Computed values

crystal	space group	case	functional	shortest P–P distance [Å]
Zr3PTe14	P1	far configuration	r2SCAN+D3(BJ)	4.815